The (001) facet of Ba₃BPS₇ (space group Pnma) (terminated by 2 S, with P beneath, from the bulk band edges) was studied in r²SCAN+rVV10, where its electron affinity equals 3.28 eV.

Within HSE06, the (0001) facet of huangite CaAl₆(SO₄)₄(OH)₁₂ (terminated by O (out of 4 O), with S, 3 O (out of 4 O) and 3 H beneath, from the bulk band edges) is found to have an electron affinity of 2.10 eV.

Within r2SCAN, the (101̄) facet of BaNbF₇ (space group P2₁/m) (F-terminated, with 2 F, F, Nb, Ba and 2 F beneath, from the bulk band edges) is found to have an electron affinity of 4.22 eV.

The (100) surface of beta-AgVO3 (space group Cm) (ending in half a plane of Ag over O, from the bulk band edges) was studied in r2SCAN, where its electron affinity equals 4.99 eV.